Within PET-OMat-S (machine-learned potential), ZrNi8 in No. 139 is found to have an elastic stiffness c44 of 104.7 GPa, a Poisson's ratio (Hill) of 0.323, a polycrystalline longitudinal sound velocity of 5.675 km/s, a shear sound speed (polycrystalline) of 2.900 km/s and a ΘD (elastic) of 425.0 K.